GAM run on Hg7S5Se2 in R3m (remark: doubtful: it includes the strain energy of another functional's geometry) finished: energy of formation = 0.06 eV/atom
DFT-HSE06 run on alpha′-Ga₂S₃ in Cc, #9 (remark: doubtful: it includes the strain energy of another functional's geometry) finished: energy of formation = -0.77 eV/atom; vs experiment: formation enthalpy = -1.065 eV/atom (298 K)
SOGGA11 run on Sn₂Ta₂O₇ in C2/m, #12 (remark: doubtful: it includes the strain energy of another functional's geometry) finished: energy of formation = -1.83 eV/atom
DFT-HSE06 run on HfFeIrIn in F-43m, #216 finished: energy of formation = -0.34 eV/atom
PET-OMat-S (machine-learned potential) run on TiPt in Cmcm, #63 finished: energy of formation = -0.92 eV/atom
DFT-r2SCAN run on Y2Ni2Te in P-6m2 finished: energy of formation = -0.87 eV/atom
SevenNet-0 (machine-learned potential) run on antiperovskite Mn3PtN in Pm-3m (remark: not the ground state) finished: energy of formation = -0.32 eV/atom
DFT-PBEsol run on Co3PtN in Pm-3m finished: energy of formation = -0.08 eV/atom